First-principles data

formula	space group	system	method	remark	result
ZrHfO$_{4}$	Pc	yttrium–magnesium defect pair (Y$_\text{Hf}$–Mg$_\text{Hf}$), polar orthorhombic phase, Hf and Zr in alternate (001) planes, charge 0, spin 1/2, about C1 symmetry, nucleus: Y with 7 O at 2.14 to 3.00 Å, part of the defect, 4.48 Å from the atom with the most spin	PBEsol on HSE06 geometries	a lower, rearranged state exists	integrated spin magnetization in the atom's Voronoi volume 0.001 electrons
AlInP$_{2}$	P$\bar{4}$m2	substitutional silver on the aluminum site (Ag$_\text{Al}$)	r²SCAN	the spin is unsure	number of unpaired spins in charge state -1 1; number of unpaired spins in charge state -2 0.0
Cr monomer on Ru(10$\bar{1}$0)	-	-	RPBE	the same calculation in r2SCAN+rVV10 missed its lab check on metal adatoms; the program warned about an electronic state; the slab's magnetism may be an artefact	atomic adsorption energy with respect to the isolated atom (negative means binding) -3.194 eV
monoclinic Ga$_{2}$O$_{3}$	-	vacancy–calcium defect pair (V$_\text{Ga}$–Ca$_\text{Ga}$), on two Ga sites with 4 and 6 O neighbours (mean bond lengths 1.84 and 2.00 Å, respectively), total moment 2 μB at q = +2 and 1 μB at q = +1, metastable geometry at q = +2 and +1	DD-r2SCAN	one charge is never the lowest (negative U); the same atoms are lower as another defect; may be a broken-symmetry spin state; the host also self-traps holes; such values missed their lab check	vertical optical ionization energy, hole to the valence band, initial charge state +2 2.25 eV
TiN(001)/m-ZrO$_{2}$(010)/TiN(001) (+5.5 O/nm²)	-	Zr atom (bonded to 6 O at 2.04 to 2.21 Å; bonded to the added O; 3.1 Å into the monoclinic ZrO2(010) from the electrode's outer plane) at interstitial O (4.3 Å into the monoclinic ZrO2(010) from the electrode's outer plane) in a stack	PBEsol ΔSCF on r2SCAN geometries	atoms' shifts narrowly missed their lab check; one small model of the interface; includes a wider rearrangement of the stack; a final state screened by an electron from the metal, up to 1 eV under the poorly screened one; the oxide's binding energies are probably too high	Zr 3d BE shift vs. ZrF$_{4}$(g) (solid from E$_{F}$, gas from E$_{vac}$) -9.15 eV
HfO$_{2}$:Y,H (P21/c monoclinic) with 3.12% cation-site Y and 1.56% anion-site H	-	unstressed, disorder represented by a single Hf$_{31}$YO$_{63}$H quasirandom cell	HSE06	-	mean static k value at fixed strain 16.8; minimum principal value of the static relative permittivity tensor at fixed strain 14.2; intermediate principal static dielectric constant (strain-clamped) 17.3; largest principal low-frequency dielectric constant, clamped (fixed strain) 18.8
4H-SiC	P6$_{3}$mc	fluorine–magnesium defect pair (F$_\text{i}$–Mg$_\text{Si}$), 4H, q = +1, S = 1, Si(k) site, approx. Cs point group	HSE06	-	integrated spin density summed over all C sites 1.81 electrons; integrated spin density summed over all F sites 0.04 electrons; integrated spin density summed over all Mg sites 0.09 electrons; integrated spin density summed over all Si sites 0.06 electrons
adsorbate-free Mo(110)	-	band of the up-and-down vibration of H bonded to three Mo (mixed with the in-plane vibration of H bonded to three Mo; one mode per cell) at the reacting site after the step OH* → O* + H* (earlier: OH is adsorbed alone), computational cell 1.1 nm² in area	r2SCAN+rVV10	such values missed their lab check in r2SCAN+rVV10; the product may have lower forms	vibrational frequency in the harmonic approximation 1188 1/cm; harmonic wavenumber after deuteration (H → D) 841 1/cm
beta-Si$_{3}$N$_{4}$ (10$\bar{1}$0) (clean surface)	-	surface N atom (bonded to H and 2 Si; donating an H bond to N; level with the adsorbate-free surface's top heavy atom) beside reacted Hf(NMe2)4 (split into C6H17HfN3 (on N and Si), H (on N) and C2H6N (on Si)), areal coverage of 0.76 per square nanometer	PBEsol ΔSCF on r2SCAN+rVV10 geometries	its lab check passed, but had no case like this; other products may be lower	N 1s BE (vs. E$_{vac}$ of the adsorbate-free surface, one-point calibration to experiment) 403.41 eV; N 1s chemical shift referenced to the substrate's own N 1s line -0.25 eV
bare α-Al2O3(0001)	-	reaction SiH2(NHtBu)2 → SiH2(NHtBu)* + NHtBu* (dissociative adsorption), simulation box cross-sectional area: 1.37 nm2	r2SCAN+rVV10	not checked against measurements; includes a rearrangement of the surface; that state lies past the path's highest saddle	pre-reaction adsorption energy (negative = energetically favorable) -3.23 eV
bare Au(111) substrate	-	ordered monolayer of the thiol C6H5F9S (R-SH → RS* + ½ H2, R = 1H,1H,2H,2H-perfluorohexyl), 2.29 × 10¹⁴ molecules/cm², 1 per cell	BEEF-vdW on rev-vdW-DF2 geometries	not checked against measurements; without the metal adatoms that real thiolates bind; without the herringbone reconstruction	reaction energy per molecule relative to the uncoated surface and gas-phase molecules (negative = favorable) -0.58 eV
surface reaction H$_{2}$O_ads → OH_ads + H_ads on Ir(211) with 14.6 × 10¹⁴ cm⁻² of preadsorbed F	-	slab area 1.09 × 10⁻¹⁴ cm² per cell	RPBE//rev-vdW-DF2	not checked against measurements; the layer rearranges into a lower form than its reference; the layer rearranges into a higher form than its reference, and a lower one may exist; the layer has a lower arrangement that the search missed	reaction energy with each species adsorbed separately 2.32 eV
Ti3SiC2	P63/mmc	Cd migration by the vacancy mechanism, on Si's site, paired with a vacancy of Si	RPBE on r2SCAN geometries	not checked against measurements; activation energies built on it missed their lab check	migration energy in the (001) plane 0.76 eV; maximum saddle-point energy of the dopant-moving jumps, with the lowest dopant–vacancy pair as zero 0.76 eV
elementary step Al(CH$_{3}$)I$_{2}$* → Al(CH$_{3}$)I* + I* on the Al/Cu-terminated η2-CuAl(001) surface, with cell axes ordered b < c < a	-	-	rev-vdW-DF2	this method puts whole depositions too far uphill	reaction energy with each species adsorbed separately 0.12 eV
monoclinic (P21/c) ZrO2 with Al on 12.5% of the cation sites and compensating vacancies on 3.12% of the O sites, with the dopants clustered on neighbouring sites	-	stress-free, Zr28Al4O62 cell	r2SCAN+rVV10	not checked against measurements	energy referenced to the polar Pca21 structure -21.8 meV per formula unit
ZrSi$_{2}$	Cmcm	substitutional zinc on the silicon site (Zn$_\text{Si}$), most stable of the symmetry-inequivalent sites	RPBE on r2SCAN geometries	not checked against measurements	dissolution energy of Zn with elemental bulk Zn and Si as reference states 0.17 eV
bare W(110)	-	C atom (bonded to H and 2 C, and to 3 W of the surface; one of 2 alike) of intact adsorbed MgCp2, coverage 0.88 per nm²	PBEsol ΔSCF on r2SCAN+rVV10 geometries	its lab check passed, but had no case like this; partly dissociated, with a bond stretched by over 18%	C 1s BE (vs. E$_{F}$, one-point calibration to experiment) 284.86 eV
SiH$_{3}$CH$_{3}$* → CH$_{3}$* + SiH$_{3}$* step on Si-terminated NbSi$_{2}$(10$\bar{1}$2) already holding 3.9 N(CH$_{3}$)$_{2}$* per nm²	-	slab area 1.53 × 10⁻¹⁴ cm² per cell	r2SCAN+rVV10//rev-vdW-DF2	not checked against measurements; an adsorbed state may be short-lived	reaction energy with each species adsorbed separately -0.25 eV
bare Ge(100), with buckled dimers (p(2×2))	-	N atom (in C9H17N2Zr; bonded to 2 C and Zr) of the adsorbed product of the step ZrCp(NMe2)3 → Zr(C5H5)(NMe2)2* + NMe2*, coverage 0.78 per nm²	PBEsol ΔSCF on r2SCAN+rVV10 geometries	not checked against measurements; the product may have lower forms	ΔE$_{B}$(N 1s) referenced to the mean of 3 N atoms bonded to 2 C and Zr in gas-phase CpZr(NMe2)3 0.43 eV
hydroxylated anatase TiO2(001), with 4.7 terminal OH per nm²	-	Ti atom (in C6H15O3Ti; bonded to 3 O, and to 2 O of the surface) of the adsorbed product of the step O-H* + Ti(OEt)4 → O-Ti(OEt)3* + EtOH, coverage 0.78 per nm²	r2SCAN ΔSCF on r2SCAN+rVV10 geometries	its lab check passed, but had no case like this; the real surface's full reconstruction is left out; the product may have lower forms; less sure for a transition metal in a compound	Ti 2p3/2 chemical shift referenced to the substrate's own Ti 2p3/2 line -0.58 eV; initial-state contribution to the substrate-referenced titanium 2p3/2 binding-energy shift -1.02 eV; core-hole screening contribution to the Ti 2p3/2 BE shift relative to the substrate signal 0.44 eV
polar o-phase (Pca21) HfO$_{2}$ (111) film with 5 layers of metal ions and vacuum on both sides	-	peroxide-type oxygen adsorption on both sides, 4 O per side per 45 Å² cell, polar c-axis	r2SCAN on r2SCAN+rVV10 geometries	not checked against measurements; the relaxation didn't fully converge; unsure, as the film's gap is nearly or fully closed in r2SCAN+rVV10; without spin, though a triplet is lower in r2SCAN+rVV10; includes the effect of the field from its faces' net charge	surface excess energy per unit area relative to the parent crystal and gaseous O$_{2}$ at 0 K, averaged over both sides 2.299 J/m²; formation energy relative to monoclinic P21/c bulk and gas-phase O$_{2}$ at 0 K 706.3 meV per cation; E$_{ads}$ per O bound as peroxide (vs. bare film + O$_{2}$, negative if favorable) 0.559 eV
amorphous oxide of In and Zn in the atomic ratio 2:1	-	In atom (neighbours O at 2.06, 2.13, 2.20 and 2.21 Å; H at 1.77 Å; nearest metal Zn at 3.24 Å; 1.77 Å from the defect) at an O vacancy holding two H (charge +2; as one H on metal and a hydroxyl; the missing O was bonded to 4 In; nearest metals In at 2.1 Å, In at 2.3 Å, In at 2.3 Å, In at 2.7 Å and Zn at 3.7 Å)	LAK ΔSCF on r2SCAN geometries	not checked against measurements; a learned potential made the glass; without the cell's charged background, about 0.2 eV higher per unit of positive charge	core-electron binding energy shift ΔCEBE of In 3d from the In mean in the defect-free film 0.16 eV
8-formula-unit BaTiO$_{3}$ perovskite supercell with 4 La substituted for Ba and 4 Al for Ti	-	one SQS cell, zero stress, Cc symmetry	r2SCAN+rVV10	not checked against measurements	mean distance between barium and its coordinating neighbours 2.795 Å; d$_{min}$ of Ba bonds 2.722 Å; effective coordination number of Ba 11.9; maximum displacement d$_{max}$ of Ba from its ideal site 0.05 Å; mean distance between lanthanum and its coordinating neighbours 2.692 Å; d$_{min}$ of La bonds 2.567 Å
C	Fd-3m	interstitial Cu, charge -2, 1 unpaired electron, no free-carrier scattering, 1e20 defects/cm³	r2SCAN + T-matrix and Boltzmann transport	this method missed its lab check on dopants that give free carriers; leaves out scattering by the defect's spin or reorientation	k$_{L}$ (T = 200 K) 520 W/m-K; k$_{L}$ (T = 400 K) 307 W/m-K; k$_{L}$ (T = 600 K) 289 W/m-K
amorphous In-Ga-Zn-O (In:Ga:Zn = 10:1:1)	-	In atom (bonded to 5 O; 3.65 Å from the defect) at an O vacancy with one H 2.6 Å away (charge -1; as H on metal; the missing O was bonded to 3 In; the metals nearest to the vacant site are In at 1.9 Å, In at 2.2 Å, In at 2.3 Å, In at 2.9 Å and Zn at 3.2 Å)	r²SCAN	not checked against measurements; a learned potential made the glass; it may ionize in a larger cell; metals trap two of the electrons, and in HSE06 such forms are almost never as stable as charge +1; without the cell's charged background, about 0.2 eV higher per unit of positive charge; with the core hole its sign may differ	initial-state chemical shift of the In 1s binding energy from its mean in the defect-free film 0.17 eV; In 1s binding energy shift in the initial-state approximation, relative to the same atom without the defect -0.14 eV
amorphous In-Ga-Zn-O (In:Ga:Zn = 2:1:2)	-	O atom (of a hydroxyl; neighbours Zn at 1.94 Å (which has 4 O), In at 2.06 Å (5 O); H at 0.987 Å; 0.99 Å from the defect) at interstitial H (charge +1; as a hydroxyl; nearest metals Zn at 2.5 Å, In at 2.7 Å, Zn at 2.7 Å, In at 2.8 Å and In at 3.5 Å), 1 eV line broadening, absolute energy scale set by the measured peak of ZnO	r2SCAN with half a core hole	not checked against measurements; a learned potential made the glass; includes a lasting rearrangement of the glass	maximum cross-section σ$_{max}$ of the 1st of 2 O K-edge absorption peaks 0.98 Mb; O K-edge XAS peak cross-section (peak 2 of 2) 1.43 Mb
SnCu$_{3}$	Pmmn	cleavage along the (100) plane, D0a structure, axes b < c < a, with a stepped cut in a cell of 4.28 × 9.56 Å	r²SCAN	not checked against measurements	relaxed work of separation W$_{sep}$ for the lowest-energy structure found with r2SCAN (both surfaces combined) 2.20 J/m²
BP:C (F-43m, N_C = 6.7×10²⁰ cm⁻³, 1.56% of P sites)	-	non-SOC calculation, ordered array of neutral impurities, host at its undoped r2SCAN lattice constants	HSE06 on r2SCAN geometries	not checked against measurements	E$_{VBM}$ − E$_{F}$ 0.231 eV; depth of the Fermi level below the CBM 2.155 eV
amorphous oxide of In and Ga in the atomic ratio 2:1	-	metal with a share of the trapped electrons at interstitial H (charge -1; with two electrons trapped on metals)	r²SCAN	such values missed their lab check, which had only other elements; a learned potential made the glass; some sites may ionize in a larger cell; some sites aren't minima in HSE06; some sites include a lasting rearrangement of the glass; most sites are probably less stable than at charge +1	mean magnitude of the ¹¹⁵In quadrupolar coupling constant C_Q over the 12 sites coordinated by 5 O 233 MHz
TiZrPb$_{2}$O$_{6}$	R3m	platinum interstitial (Pt$_\text{i}$)	DD-RSH-CAM + a hydrogenic model with r2SCAN's band mass	a lower state may be missing; spin-orbit coupling matters here, and is left out; less sure for a partly filled d or f shell; this method missed its lab check	trap level E$_{t}$ − E$_{v}$ (+/0) 4.42 eV; trap depth E$_{c}$ − E$_{t}$ (+/0) 0.00 eV
Si(001)/SiO$_{2}$/HfO$_{2}$ stack	-	O atom (bonded to 1 Si at 1.62 Å and 1 Sb at 2.01 Å with an angle of 148°; bonded to the added Sb; 0.1 Å into the amorphous SiO2 from the Si/SiO2 interface at the channel's upper face) at a Si dangling bond (backed by two Si and one O) with Sb in place of the Si (charge 0; 0.3 Å into the Si from the Si/SiO2 interface at the channel's upper face) in a stack	HSE06	one small model of the interface	O IAO charge (ground state) -0.92 e
amorphous SnO2	-	reaction Sn-O + HBr → Sn-Br + H-O of one molecule with one Sn-O bond, at one 1.98 Å bond picked for a low product, with the attacked Sn bonded to 6 O, and the leaving O to 2 Sn at an angle of 125° to the bond	r2SCAN+rVV10	this method missed its lab check on reaction energies; a learned potential made the glass; other bonds change too; the search is unsure in glasses with a metal; the molecule falls apart with no barrier; includes a lasting rearrangement of the glass	energy of reaction from the separated gas molecule and glass, negative when energetically favored -0.07 eV